Calculated properties

The reaction O-SnMe3* + H2O → O-SnMe2(OH)* + CH4 (co-reactant's ligand exchange; following O-H* + SnMe4 → O-SnMe3* + CH4; the grafted Sn is bonded to one O of the surface) on amorphous InGaZnO4 with 6.9 OH groups per square nanometer (1.16 nm² surface cell) was studied in r2SCAN+rVV10 (remark: one patch of a glass that a learned potential made), where its transition-state Bader charge of the reacting Sn atom equals 1.95 e, its transition-state Bader charge of the reacting C atom equals -0.45 e, its transition-state Bader charge of the reacting O atom equals -1.27 e and its transition-state Bader charge of the reacting H atom equals 0.49 e.
Within r2SCAN+rVV10, the reaction O-Sn(NMe2)3* → O-SnH(NMe2)2* + MeN=CH2 (β-hydride elimination; following O-H* + Sn(NMe2)4 → O-Sn(NMe2)3* + HNMe2; the grafted Sn is bonded to one O of the surface) on OH-terminated α-cristobalite SiO2(101), 4.9 single SiOH/nm² (1.63 nm² surface cell) is found to have a transition-state Bader charge of the reacting Sn atom of 2.19 e, a transition-state Bader charge of the reacting C atom of 0.61 e, a transition-state Bader charge of the reacting N atom of -1.29 e and a transition-state Bader charge of the reacting H atom of -0.39 e.
The ligand transfer F* + SiCl4 → Cl* + SiFCl3, which hands Cl to a top Sn atom (originally bonded to 5 O and 1 F) on fluorinated rutile SnO2(110), with 9.3 F per nm² (1.29 nm² cell) was studied in r2SCAN+rVV10 (remark: sensitive to the slab's thickness), where its transition-state Bader charge of the reacting Sn atom equals 2.58 e, its transition-state Bader charge of the reacting F atom equals -0.84 e, its transition-state Bader charge of the reacting Si atom equals 3.05 e and its transition-state Bader charge of the reacting Cl atom equals -0.65 e.